{"compound": "Ga2Ge2O7", "space_group": "C2/m", "system": "electrons", "method": "HSE06 + spin-orbit coupling", "Seebeck coefficient S at T = 300 K and doping concentration 1e+18 cm⁻³ [μV/K]": -336, "Seebeck coefficient S at T = 300 K and doping concentration 1e+19 cm⁻³ [μV/K]": -154, "Seebeck coefficient S at T = 300 K and doping concentration 1e+20 cm⁻³ [μV/K]": -42}
{"compound": "monoclinic WTiO₄", "space_group": "No. 10", "method": "r2SCAN+U", "phonon cutoff frequency [cm^-1]": 804, "highest zone-center longitudinal optical phonon frequency [cm^-1]": 804, "centroid of the phonon DOS [cm^-1]": 368, "Debye temperature θ_D from the average phonon frequency [K]": 707, "largest frequency gap in the phonon band structure [cm^-1]": 0, "E_ZPE [meV/atom]": 68.5}
{"compound": "orthorhombic LaPO₄", "space_group": "No. 63", "method": "DFT-r2SCAN", "√⟨u_a²⟩ of La at 298 K [Å]": 0.085, "RMS atomic displacement (La, b axis, 298 K) [Å]": 0.067, "La c-axis RMS displacement at 298 K [Å]": 0.072, "√⟨u_a²⟩ of P at 298 K [Å]": 0.080, "RMS atomic displacement (P, b axis, 298 K) [Å]": 0.066, "P c-axis RMS displacement at 298 K [Å]": 0.075}
{"compound": "half-Heusler PdScSb", "space_group": "No. 216", "method": "DFT-r2SCAN", "Fröhlich α (electrons)": 0.222, "stabilisation energy of the electron polaron [meV]": 6.1, "polaron-renormalized electron effective mass [mₑ]": 0.87, "Fröhlich coupling constant α for holes": 0.140, "polaron binding energy for holes [meV]": 3.8, "m* (hole polaron) [mₑ]": 0.39}
{"compound": "orthorhombic Pd₂Mg", "space_group": "No. 62", "method": "DFT-r2SCAN", "ħω_p,a [eV]": 5.1, "plasma frequency along the b axis [eV]": 3.8, "Drude plasma energy ħω_p in the c direction [eV]": 5.0}
{"compound": "tetragonal ReSr₂LiO₆", "space_group": "No. 87", "method": "DFT-r2SCAN", "volume per atom [A^3/atom]": 12.2}
{"compound": "cubic AlTiAu₂", "space_group": "No. 225", "method": "DFT-r2SCAN", "frequency-pressure slope of the highest phonon mode [cm-1/GPa]": 3.8, "mode Grüneisen parameter γ of the highest optical phonon": 2.64, "lowest mode Grüneisen parameter γ_i, excluding modes below 50 cm-1": 2.64, "bulk modulus B [GPa]": 155}
{"compound": "orthorhombic La₃BO₃N₂", "space_group": "No. 62", "system": "mobile holes (h⁺)", "method": "HSE06 + spin-orbit coupling", "Seebeck coefficient S at T = 300 K and doping concentration 1e+18 cm⁻³ [μV/K]": 549, "Seebeck coefficient S at T = 300 K and doping concentration 1e+19 cm⁻³ [μV/K]": 352, "Seebeck coefficient S at T = 300 K and doping concentration 1e+20 cm⁻³ [μV/K]": 171, "Seebeck coefficient S at T = 300 K and doping concentration 1e+21 cm⁻³ [μV/K]": 51}